Simulation summary

We ran r2SCAN+rVV10 on GaBN2 (Aem2) and found that its formation enthalpy is -0.77 eV per atom.